A two-dimensional crystal of HfTaS₂Se₂ (P2/m, No. 10) (1 layer) was studied in PBE+D3(BJ), where its electron work function equals 4.94 eV.
A (100)-oriented surface of TiVO₄ (I-4m2, No. 119) (3.8 Å film) was studied in PBE, where its near-Fermi-level density of states (DOS, window half-width ≈ 0.2 eV) equals 0.560 states/eV per atom, its spin polarization P close to the Fermi level equals 76.79 % and its highest spin moment of any atom equals 0.516 μB.
Within PBE, a (001)-oriented surface of orthorhombic NiGe (8.6 Å film) (remark: doubtful: it includes the strain energy of another functional's geometry) is found to have a surface energy σ of 1.38 J m-2.
Within GFN1-xTB (tight binding), a neutral interstitial lithium atom in 2H-WSe₂ (P6₃/mmc, No. 194) (24-atom cell) is found to have a calculated largest Eg near the Fermi energy of 0.729 eV and a calculated energy gap between occupied and unoccupied states of 0.000 eV. As measured, undoped WSe2 (layer-type, P63/mmc) has a band gap of 1.2 eV.